## single Cd atom on free-standing ML 1H-WS₂ with a pair of nearest-neighbour vacant S columns, landing site, 77 atoms in the sheet supercell
r²SCAN+rVV10 results
E_HOMO vs. vacuum level on the side with the atom: -5.20 eV
energy of the lowest unoccupied state referenced to the atom-side vacuum level: -4.57 eV

## Re single atom + V_Se(top) in free-standing 1H-WSe₂ monolayer, adsorbed from above, 80-atom sheet supercell
HSE06+rVV10 on r²SCAN+rVV10 geometries results
E_HOMO vs. vacuum level on the side with the atom: -5.38 eV
energy of the lowest unoccupied state referenced to the atom-side vacuum level: -3.46 eV

## one Cs atom on free-standing monolayer 1H-MoSe2 with O in place of one Se of the upper face, where it lands from above, in a periodic sheet of 81 atoms
r²SCAN+rVV10 results
remark: the spin state depends on the k-mesh
E_HOMO vs. vacuum level on the side with the atom: -3.43 eV
energy of the lowest unoccupied state referenced to the atom-side vacuum level: -3.34 eV

## single Sr atom on free-standing ML 1H-WS₂ with a pair of nearest-neighbour vacant S columns, landing site, 77 atoms in the sheet supercell
HSE06+rVV10 on r²SCAN+rVV10 geometries results
E_HOMO vs. vacuum level on the side with the atom: -4.86 eV
energy of the lowest unoccupied state referenced to the atom-side vacuum level: -3.68 eV